DFT results

hydroxylated anatase TiO$_2$(001) slab with 4.7 terminally bound OH per nm² of surface, O atom (in C2H7O3Ti; bonded to C and Ti) of the adsorbed product of the step O-Ti(OMe)3* + H2O → O-Ti(OH)(OMe)2* + MeOH (earlier: Ti(OMe)4 monomer binds at O-H and loses OMe as MeOH), adsorbed at a surface density of 0.78 × 10¹⁴ per cm²; PBEsol ΔSCF on r2SCAN+rVV10 geometries (remark: not checked against measurements; the real surface's full reconstruction is left out; the product may have lower forms); core-level O 1s binding-energy shift (relative to O bonded to C and Ti in gaseous Ti(OMe)4) -0.11 eV
GaN(10$\bar{1}$0) fully covered with Ga-NH$_2$ and N-H groups (one NH$_2$ per top Ga, one H per top N), surface N atom (bonded to 3 Ga, and to Ga of the adsorbate; 1.7 Å below the adsorbate-free surface's top heavy atom) beside the adsorbed product of the step N-H* + GaMe3 → N-GaMe2* + CH4, adsorbed at a surface density of 1.01 × 10¹⁴ per cm²; HSE06 ΔSCF on r2SCAN+rVV10 geometries (remark: its lab check passed, but had no case like this; the product may have lower forms); binding energy E$_b$ of the nitrogen 1s level with respect to the vacuum level of the surface without adsorbates (calibrated to one measured line) 401.23 eV; N 1s relative binding energy (substrate line set to zero) 0.04 eV